Calculated properties

With GFN1-xTB (tight binding), we obtain for Pt8S7Se (P1, no. 1) a mean atomic volume of 18.0 Å^3/atom.